Simulation summary

crystal & case & method & remark & result \\
\hline
OH-terminated α-cristobalite SiO2(101) bearing 4.9 single Si–OH groups per square nanometer & B atom (in BCl2; bonded to 2 Cl, and to O of the surface) of the adsorbed product of the step O-H* + BCl3 → O-BCl2* + HCl, θ = 0.61 nm⁻² & PBEsol ΔSCF on r2SCAN+rVV10 geometries & its lab check passed, but had no case like this; the product may have lower forms & B 1s core-level binding energy (CLBE, from the surface's pre-adsorption vacuum level, aligned to one measured peak) 199.18 eV \\
gaseous triethoxyborane (B(OEt)3) & B atom (bonded to 3 O), one molecule in free space & RPBE ΔSCF on r2SCAN+rVV10 geometries & - & B 1s core-electron binding energy (CEBE) relative to vacuum after calibration to a single measured line 197.61 eV; B 1s XPS peak shift in binding energy, referenced to B with 3 bonded Cl neighbours in BCl3 vapour -2.37 eV \\
OH-terminated m-ZrO2(-111) (4.5 bridging OH nm⁻²) & B atom (in B2H6; bonded to 3 H, and to O of the surface) of reacted B2H6 (rearranged), θ = 0.75 nm⁻² & r2SCAN ΔSCF on r2SCAN+rVV10 geometries & its lab check passed, but had no case like this; other products may be lower & B 1s core-level binding energy (CLBE, from the surface's pre-adsorption vacuum level, aligned to one measured peak) 195.17 eV \\
clean C54-TiSi2(001) & B atom (bonded to 3 Cl, and to Si of the surface) of intact adsorbed BCl3, θ = 0.64 nm⁻² & PBEsol ΔSCF on r2SCAN+rVV10 geometries & its lab check passed, but had no case like this; the thin slab distorts; the surface is metastable, as it has a lower form & B 1s core-level binding energy relative to E_F (calibrated against one experimental peak) 191.73 eV \\